Computed values

With SevenNet-0 (machine-learned potential), we obtain for nickel bismuth tin oxide (NiBi2SnO6) (space group #146) a Voigt–Reuss–Hill shear modulus of 38.85 GPa, a modulus of elasticity (Hill average) of 101.1 GPa, an elastic stiffness c11 of 165.8 GPa, an elastic stiffness c12 of 95.67 GPa, an elastic stiffness c13 of 44.62 GPa and an elastic stiffness c33 of 105.3 GPa.
With SevenNet-l3i5 (machine-learned potential), we obtain for Hf2Ta3C5 (space group R-3m) (+1% biaxial strain in the (0001) plane) an atomic volume of 11.9 A^3/atom.
Calculations on intermetallic Fe3CoPd4Ni4 (space group #25) (+1.6% biaxial strain parallel to (001), zero out-of-plane strain) with DFT (PBEsol) yield an electronic DOS in a window of about ±0.4 eV centered on the Fermi energy of 0.874 states/eV per atom, a spin polarization around the Fermi energy of -61.19 %, a largest atomic spin magnetic moment of 3.127 μB, an E_strained − E_unstrained of 8.946 meV atom⁻¹ and an avg. in-plane stress (+ = tension) of 6.834 GPa.
Calculations on SnSi7C8 (space group Cm) (-3% uniaxial strain along [001]) with DFT (PBE) yield a directionally averaged hole effective mass (harmonic mean) of 1.243 m_0, an E_strained − E_unstrained of 13.14 meV atom⁻¹ and a uniaxial stress (tension positive) of -12.54 GPa.
Calculations on MgZn3S2Se2 (space group #156) with DFT-LDA yield a ΔHf of -0.90 eV/atom.
Calculations on B2 CuPd ((001) plane strained biaxially by -2%) with revPBE (remark: doubtful) yield an electronic DOS in a window of about ±0.2 eV centered on the Fermi energy of 0.695 states/eV per atom and an avg. in-plane stress (+ = tension) of -1.268 GPa.
Calculations on magnesium aluminum gallium oxide (Mg3AlGaO6) (space group #160) with DFT (r2SCAN) (remark: doubtful: it includes the strain energy of another functional's geometry) yield a ΔHf of -2.75 eV/atom.
Calculations on BaCaHfTiO6 (space group #82) (-4.5% biaxial strain parallel to (001), zero out-of-plane strain) with DFT-LDA yield a calculated band gap Eg of 3.16 eV.